PBEsol+D3(BJ) predicts that the (112̄0) surface of LiCaGaF₆ (space group P312) (d_slab = 5.1 Å) has a calculated Eg of 5.47 eV. r²SCAN+SOC gives Nb₂VAu₂ (space group I4/mmm) a D(E) averaged from about 0.2 eV below to about 0.2 eV above EF of 0.743 states/eV per atom. r²SCAN predicts that the (100) surface of Hf₅C₄N (space group C2/m) (d_slab = 4.7 Å) has a mean NN distance of 2.083 Å, a slab thickness between the outermost nuclei of 3.461 Å and a shortest interatomic contact of 2.044 Å. GGA-PBEsol predicts that the (101) surface of Y₅RhAu₄ (space group P4/mmm) (d_slab = 10.3 Å) has a vacuum work function of 3.65 eV. TM predicts that a Mn_Sr⁰ center (site 3 of 3) in Sr₃Mn₂FeO₉ (space group P3m1) (45-atom simulation cell, with respect to the elemental phases) (remark: doubtful: it includes the strain energy of another functional's geometry) has an E_form of 5.02 eV. TASK gives the (11-20) surface of TaAlN2 (space group P3m1) (7.8 Å film) a calculated Eg of 0.00 eV. GGA-PBEsol predicts that a V_Ag⁰ center (site 2 of 5) in Ag₅In₃ (space group P3m1) (silver-rich, 32 atoms/cell) (remark: doubtful) has an E_form of 0.75 eV. r²SCAN predicts that the (110) surface of Ca₄Mg (space group P4̄2₁c) (d_slab = 9.9 Å) has a mean NN distance of 3.445 Å, a slab thickness between the outermost nuclei of 8.737 Å and a shortest interatomic contact of 3.339 Å.